At the SevenNet-l3i5 (machine-learned potential) level, trigonal Ti3Nb3Al2C4 (P-3m1) (-1.5% biaxial strain parallel to (10-10)) shows a volume of 13.0 Å³ per atom.

According to LDA+U, monoclinic WVO4 (P21/c) (FM) has a calculated band gap of 0.00 eV.

According to DFT-PBEsol, trigonal NiAuIn (P3m1) has a volume of 15.9 Å³ per atom.

According to PBE+D3(BJ), orthorhombic BiLaO3 (Pmm2) has a calculated smallest direct gap of 1.759 eV.